Simulation summary

| compound | symmetry | system | theory | remark | result |
|---|---|---|---|---|---|
| Mg₅FeNi₂O₈ | P4/mmm, #123 | - | PBEsol | not the ground state; without LO-TO splitting | top zone-centre optical mode 535 1/cm |
| Ag8In3Sn | R3m | +2% uniaxial strain along [0001] | HSE06 | - | D(E) averaged from about 0.4 eV below to about 0.4 eV above E_F 0.309 states/eV per atom; strain-induced change in total energy 1.785 meV per atom; uniaxial tensile stress (negative in compression) 1.527 GPa |
| Cd2HgS2Te | Cm | - | CAM-B3LYP | - | calculated E_g^dir 3.456 eV |
| Ag₃Ba₂SrAsSb₂ | Amm2, #38 | - | LDA | doubtful: it includes the strain energy of another functional's geometry | ΔH_f -0.69 eV/atom |